ordered ZnSn0.5Si0.5As2 (space group Ama2) by SevenNet-0 (machine-learned potential) -> formation energy per atom -0.2 eV per atom
NbWCoCu (space group Pmm2) by LDA -> formation energy per atom 0.1 eV per atom
BaTlO3 (space group Pm-3m) by SCAN -> formation energy per atom -1.5 eV per atom
YSc2InAs (space group P4/mmm) by SevenNet-0 (machine-learned potential) -> formation energy per atom -0.5 eV per atom
KSrCO3F (space group P-6m2) by LDA -> formation energy per atom -2.9 eV per atom
MoPt2 (space group P6/mmm) by HSE06 (remark: doubtful: it includes the strain energy of another functional's geometry) -> formation energy per atom -0.2 eV per atom
gallium(III) antimonide (GaSb) (space group Fm-3m) by PET-OMAD-S (machine-learned potential) -> formation energy per atom 0.0 eV per atom; vs measured: GaSb (zincblende, F-43m): formation enthalpy -43.9 kJ/mol (300 K)
SrBi2O4 (space group C2/m) by r2SCAN+D3(BJ) -> formation energy per atom -1.9 eV per atom
HgMnTe2 (space group P3m1) by r2SCAN (remark: not the ground state) -> formation energy per atom -0.4 eV per atom
C8H6N2O2S4 (space group P-1) by BEEF-vdW -> formation energy per atom -0.2 eV per atom
ordered Ta0.2Nb0.8Mo (space group P4/mmm) by r2SCAN -> formation energy per atom -0.1 eV per atom
In5GaNAs5 (space group Cm) by TM (remark: doubtful: it includes the strain energy of another functional's geometry) -> formation energy per atom -0.1 eV per atom
zinc monoselenide (ZnSe) (space group P63/mmc) by LDA (remark: doubtful: it includes the strain energy of another functional's geometry) -> formation energy per atom -0.4 eV per atom; vs measured: ZnSe (F-43m): formation enthalpy -163 kJ/mol (298 K)
La2InTe (space group R-3m) by r2SCAN -> formation energy per atom -1.2 eV per atom
CaAg2SnSe4 (space group I-42m) by PBEsol -> formation energy per atom -0.6 eV per atom
Rb2I3BrF2 (space group I4mm) by r2SCAN -> formation energy per atom -1.6 eV per atom